DFT results

Crystal & Space group & System & Method & Ionization energy [eV] \\
\hline
(100)-oriented MgAl$_2$GeN$_4$ surface & #121 & thickness t = 9.0 Å & DFT-HSE06 & 6.6 \\